We ran PET-OMAD-S (machine-learned potential) on Cd$_3$SnSe$_4$ in Pm$\bar{3}$m and found that its formation energy is -0.47 eV per atom.